First-principles data

Calculations on rubidium tellurite [C2/m, no. 12] with an optimally tuned hybrid (PBE-based) yield a tuned short-range Fock exchange fraction α of 27.8 % and a spread of the Wannier function used for tuning of 2.29 Å².